DFT results

SevenNet-0 (machine-learned potential) gives Ti3Zn2In [P4/mmm] an elastic tensor component C44 of 34.55 GPa, a Poisson's ratio (Voigt–Reuss–Hill average) of 0.387, a polycrystalline longitudinal elastic wave velocity vl of 4.704 km s⁻¹, a polycrystalline shear wave velocity of 2.022 km s⁻¹ and a θD from the mean sound velocity of 265.2 K.
DFT (PBEsol) predicts that Cu2GeLa2Sn [P-6m2] has an elastic tensor component C44 of 48.87 GPa, a Poisson's ratio (Voigt–Reuss–Hill average) of 0.263, a polycrystalline longitudinal elastic wave velocity vl of 4.357 km s⁻¹, a polycrystalline shear wave velocity of 2.473 km s⁻¹ and a θD from the mean sound velocity of 289.1 K.
MACE-MPA-0 (machine-learned potential) gives MgOSc2 [R3m] an elastic tensor component C44 of 19.41 GPa, a Poisson's ratio (Voigt–Reuss–Hill average) of 0.314, a polycrystalline longitudinal elastic wave velocity vl of 6.366 km s⁻¹, a polycrystalline shear wave velocity of 3.312 km s⁻¹ and a θD from the mean sound velocity of 427.0 K.
PET-OMat-S (machine-learned potential) predicts that HfInTiZn [P4mm] has an elastic tensor component C44 of 70.12 GPa, a Poisson's ratio (Voigt–Reuss–Hill average) of 0.311, a polycrystalline longitudinal elastic wave velocity vl of 4.135 km s⁻¹, a polycrystalline shear wave velocity of 2.164 km s⁻¹ and a θD from the mean sound velocity of 271.6 K.